DFT results

## TaHS2 in P63/mmc, temperature: 300, bands: hse06, carriers: holes, doping: 19
r2SCAN's bands fitted to HSE06's (with spin-orbit coupling) results
input bandgap (HSE06+SOC): 2.62 eV